Simulation summary

With LDA, we obtain for cubic MnFe$_{3}$ (Fm-3m) a net moment of 1.71 μB/atom. With GGA-PBEsol, we obtain for Hf3Si2 (P4/mbm) (remark: without LO-TO splitting) a top optical phonon of 420 cm-1. Calculations on HfTiZr2Se8 (C2) with r2SCAN+D3(BJ) yield a calculated band gap of 0.36 eV. Calculations on cubic MnCoPtAl (F-43m) ((110) in-plane biaxial strain of +1%) with GGA-PBEsol yield a volume of 13.1 Å³/atom.